DFT results

When an ordered monolayer of the amine C4H11N (R-NH2 → RNH2*, R = butyl) on unmodified copper (111) (areal density 4.55 nm⁻², 1-molecule supercell) is calculated with r²SCAN+rVV10 on rev-vdW-DF2 geometries (remark: not checked against measurements), the reaction energy per molecule relative to the uncoated surface and gas-phase molecules (negative = favorable) is -0.96 eV and the bare-substrate work function is 4.96 eV. We ran rev-vdW-DF2 on an ordered monolayer of the phosphonic acid C4H11O3P (R-PO(OH)2 → RPO3H* + H*, R = butyl, H* on a surface anion) on bare α-Al2O3(0001) (3.41 molecules per nm², 2 per cell) (remark: not checked against measurements; protons moved, so the layer isn't quite the equation's product; includes a rearrangement of the surface) and found that its reaction energy per molecule relative to the uncoated surface and gas-phase molecules (negative = favorable) is -3.84 eV and its area-normalized reaction energy with respect to the uncoated substrate and the vapor (negative values favorable) is -13.1 eV/nm². We ran BEEF-vdW on rev-vdW-DF2 geometries on an ordered monolayer of the thiol C4H10S (R-SH → RS* + H*, R = butyl, H* on a surface anion) on bare (001) surface of the monoclinic polymorph of HfO₂ (areal density 2.53 nm⁻², 2-molecule supercell) (remark: not checked against measurements) and found that its reaction energy per molecule relative to the uncoated surface and gas-phase molecules (negative = favorable) is -1.30 eV. When an ordered monolayer of the phosphonic acid C4H11O3P (R-PO(OH)2 → RPO3* + H2, R = butyl) on unmodified molybdenum (110) (areal density 4.77 nm⁻², 1-molecule supercell) is calculated with BEEF-vdW on rev-vdW-DF2 geometries (remark: not checked against measurements), the reaction energy per molecule relative to the uncoated surface and gas-phase molecules (negative = favorable) is -2.91 eV and the bare-substrate work function is 4.79 eV.